Crystal & System & Functional & Remark & Segregation energy at the most stable site, relative to the most stable site in bulk Cu (negative = bound) [eV] \\
\hline
O at the Σ27 (115)[1-10] symmetric tilt grain boundary in fcc Cu & 1.0 solute atoms/nm² & r²SCAN & this method missed its lab check; may depend on the cell's size & -0.80 \\